First-principles data

formula	case	theory	remark	¹⁷O quadrupolar coupling constant C_Q [MHz]
a-InGaZnO4	O atom (bonded to 3 In; 2.50 Å from the defect) at an O vacancy (charge 0; the missing O was bonded to 3 In and 1 Ga; nearest metals In at 1.7 Å, In at 2.2 Å, Ga at 2.2 Å, In at 2.3 Å and Ga at 3.5 Å)	LAK on r2SCAN geometries	such values missed their lab check; a learned potential made the glass; it may ionize in a larger cell	5.54